At the MACE-MPA-0 (machine-learned potential) level, GaInS₃ (#148) (remark: without LO-TO splitting) shows a highest phonon wavenumber at q = 0 (without LO–TO splitting) of 320 cm^-1.

According to r²SCAN, BiLiS₂ (#166) has a ρ_calc of 5.435 g/cm3, a mean NN distance of 2.754 Å, a lattice parameter along the a axis of 3.958 Å, a c of 18.92 Å and a mean Li-site bond distance (CN = 6) of 2.730 Å.